Pa3LiO8 (Pm-3m) (gap: HSE06, wavelength: 589, thickness: 500) was studied in r²SCAN with independent particles and HSE06's gap, at 589 nm, where its refractive index at 589 nm (for photon energies below the direct gap) equals 2.28 and its double refraction at 589 nm (if that is longer than the direct-gap wavelength) equals 0.000.
AlSbO4 (Pna21) (gap: G0W0, wavelength: 589, thickness: 500) was studied in r²SCAN+rVV10 with independent particles and G0W0's gap, at 589 nm, where its refractive index at 589 nm (for photon energies below the direct gap) equals 1.86 and its double refraction at 589 nm (if that is longer than the direct-gap wavelength) equals 0.056.
ScZnTlSe3 (R3m) (gap: HSE06, wavelength: 589, thickness: 500) was studied in r²SCAN with independent particles and HSE06's gap, at 589 nm, where its refractive index at 589 nm (for photon energies below the direct gap) equals 3.13 and its double refraction at 589 nm (if that is longer than the direct-gap wavelength) equals 0.229.
Within r²SCAN with independent particles and HSE06's gap, at 589 nm, CaCdBeSO4F4 (I-4m2) (gap: HSE06, wavelength: 589, thickness: 500) is found to have a refractive index at 589 nm (for photon energies below the direct gap) of 1.56 and a double refraction at 589 nm (if that is longer than the direct-gap wavelength) of 0.044.
Within r²SCAN+rVV10 with independent particles and HSE06's gap, at 589 nm, VRb2Se3 (C2/m) (gap: HSE06, wavelength: 589, thickness: 500) is found to have a refractive index at 589 nm (for photon energies below the direct gap) of 2.29 and a double refraction at 589 nm (if that is longer than the direct-gap wavelength) of 0.392.
Within r²SCAN with independent particles and HSE06's gap, at 589 nm, IrTi8Al15O40 (P1) (gap: HSE06, wavelength: 589, thickness: 500) is found to have a refractive index at 589 nm (for photon energies below the direct gap) of 2.03 and a double refraction at 589 nm (if that is longer than the direct-gap wavelength) of 0.149.
Al7Ga5Cu12S24 (P1) (gap: HSE06, wavelength: 589, thickness: 500) was studied in r²SCAN with independent particles and HSE06's gap, at 589 nm, where its refractive index at 589 nm (for photon energies below the direct gap) equals 2.58 and its double refraction at 589 nm (if that is longer than the direct-gap wavelength) equals 0.042.
Within r²SCAN with independent particles and HSE06's gap, at 589 nm, Mg2SeS (Pnma) (gap: HSE06, wavelength: 589, thickness: 500) is found to have a refractive index at 589 nm (for photon energies below the direct gap) of 2.11 and a double refraction at 589 nm (if that is longer than the direct-gap wavelength) of 0.022.
Within r²SCAN with independent particles and HSE06's gap, at 589 nm, CaBa2B2N4 (R-3m) (gap: HSE06, wavelength: 589, thickness: 500) is found to have a refractive index at 589 nm (for photon energies below the direct gap) of 2.12 and a double refraction at 589 nm (if that is longer than the direct-gap wavelength) of 0.043.
Within r²SCAN+U with independent particles and HSE06's gap, at 589 nm, NaLiCa2Mn2V4(PO4)6 (P1) (gap: HSE06, wavelength: 589, thickness: 500) is found to have a refractive index at 589 nm (for photon energies below the direct gap) of 1.76 and a double refraction at 589 nm (if that is longer than the direct-gap wavelength) of 0.017.
Within r²SCAN+rVV10 with independent particles and HSE06's gap, at 589 nm, diopside (CaMgSi2O6) (C2/c) (gap: HSE06, wavelength: 589, thickness: 500) is found to have a refractive index at 589 nm (for photon energies below the direct gap) of 1.68 and a double refraction at 589 nm (if that is longer than the direct-gap wavelength) of 0.031.